Formula, Symmetry, Method, Average volume per atom [Å³/atom]
CaCdInCl5, C2/c, r²SCAN+rVV10, 29.4